{"formula": "EuBiW2O9", "sg": "#62", "xc": "DFT (r2SCAN)", "conduction-band effective mass [m₀]": 44.00}
{"formula": "CsTl2AgCl4", "sg": "#63", "xc": "r2SCAN+rVV10", "conduction-band effective mass [m₀]": 0.82}
{"formula": "In3AsS3", "sg": "#8", "xc": "r2SCAN+rVV10", "conduction-band effective mass [m₀]": 0.15}
{"formula": "KNaHgTe2", "sg": "#119", "xc": "r2SCAN+rVV10", "conduction-band effective mass [m₀]": 0.12}
{"formula": "CsMgCl3·6H2O", "sg": "C2/c", "xc": "DFT (r2SCAN)", "conduction-band effective mass [m₀]": 0.49}
{"formula": "Ca2Ta2O7", "sg": "Cmcm", "xc": "DFT (r2SCAN)", "conduction-band effective mass [m₀]": 0.76}
{"formula": "SrY2Si3O10", "sg": "#11", "xc": "DFT (r2SCAN)", "conduction-band effective mass [m₀]": 0.49}
{"formula": "Sr2NiSbO6", "sg": "#87", "xc": "r2SCAN+U", "conduction-band effective mass [m₀]": 2.30}
{"formula": "RbThReN4", "sg": "#11", "xc": "DFT (r2SCAN)", "conduction-band effective mass [m₀]": 1.40}
{"formula": "Gd2Ti2O7", "sg": "Fd-3m", "xc": "DFT (r2SCAN)", "conduction-band effective mass [m₀]": 1.30}
{"formula": "NaScCl4", "sg": "#60", "xc": "r2SCAN+rVV10", "conduction-band effective mass [m₀]": 8.40}
{"formula": "C15H17FN2O5", "sg": "#4", "xc": "r2SCAN+rVV10", "conduction-band effective mass [m₀]": 10.00}
{"formula": "CoHC5O4", "sg": "C2/m", "xc": "DFT (r2SCAN)", "conduction-band effective mass [m₀]": 1.50}
{"formula": "Sr3Cr2O8", "sg": "#2", "xc": "r2SCAN+U", "conduction-band effective mass [m₀]": 7.30}
{"formula": "Sr2GeSe3", "sg": "C2/c", "xc": "r2SCAN+rVV10", "conduction-band effective mass [m₀]": 0.51}
{"formula": "Ba5Bi5O13", "sg": "#5", "xc": "DFT (r2SCAN)", "conduction-band effective mass [m₀]": 0.87}
{"formula": "Ba2Tb2Cu2Ti2O11", "sg": "#123", "xc": "DFT (r2SCAN)", "conduction-band effective mass [m₀]": 1.00}
{"formula": "Fr2ReCl6", "sg": "Fm-3m", "xc": "r2SCAN+rVV10", "conduction-band effective mass [m₀]": 3.30}
{"formula": "KNa3Pa4O12", "sg": "Im-3", "xc": "DFT (r2SCAN)", "conduction-band effective mass [m₀]": 4.90}
{"formula": "devitrite (Na2Ca3Si6O16)", "xc": "DFT (r2SCAN)", "conduction-band effective mass [m₀]": 0.54}
{"formula": "FrAgGeO3", "sg": "#12", "xc": "DFT (r2SCAN)", "conduction-band effective mass [m₀]": 0.55}
{"formula": "Tl4PoSe4", "sg": "#12", "xc": "r2SCAN+rVV10", "conduction-band effective mass [m₀]": 0.20}
{"formula": "inverse trirutile V2WO6", "xc": "r2SCAN+U", "conduction-band effective mass [m₀]": 2.30}
{"formula": "C14H32B2MnO18", "sg": "P-1", "xc": "r2SCAN+rVV10", "conduction-band effective mass [m₀]": 3.30}
{"formula": "Na3Mg2P5O16", "sg": "P2/c", "xc": "DFT (r2SCAN)", "conduction-band effective mass [m₀]": 0.56}
{"formula": "K2CrNp2S6", "sg": "#12", "xc": "r2SCAN+rVV10", "conduction-band effective mass [m₀]": 3.40}
{"formula": "Cs2Al(NO3)5", "sg": "#152", "xc": "DFT (r2SCAN)", "conduction-band effective mass [m₀]": 14.00}
{"formula": "C20H16Cl4", "sg": "#2", "xc": "r2SCAN+rVV10", "conduction-band effective mass [m₀]": 7.50}
{"formula": "AgBiIn4S8", "sg": "#160", "xc": "DFT (r2SCAN)", "conduction-band effective mass [m₀]": 0.24}
{"formula": "C17H15BrN2O3", "sg": "#2", "xc": "r2SCAN+rVV10", "conduction-band effective mass [m₀]": 9.20}
{"formula": "NaCaMoF6", "sg": "#163", "xc": "r2SCAN+U", "conduction-band effective mass [m₀]": 0.81}
{"formula": "Ce2O(CN2)2", "sg": "#15", "xc": "DFT (r2SCAN)", "conduction-band effective mass [m₀]": 23.00}